Formula, Case, Theory, Remark, Surface-normal component of the infrared intensity per cell [km/mol]
α-cristobalite SiO2(101) with 4.9 single silanols per nm², "band of the O-H stretch of hydrogen-bonded OH bonded to Si (one mode per cell) at the reacting site after the step O-SiMe3* + AlCl3 → O-AlCl2* + SiMe3Cl (earlier: SiMe3(NMe2) binds at O-H and loses NMe2 as HNMe2), 1.6 nm² cell", PBEsol, not checked against measurements; the product may have lower forms, 300